Simulation summary

Within r2SCAN, Ca5Pd6Sn [Immm] is found to have a PDOS(EF) of calcium 3d orbitals per eV per atom of Ca of 0.27, a PDOS(EF) of palladium 4d orbitals per eV per atom of Pd of 0.15, a PDOS(EF) of tin 5s orbitals per eV per atom of Sn of 0.13 and a PDOS(EF) of tin 5p orbitals per eV per atom of Sn of 0.57.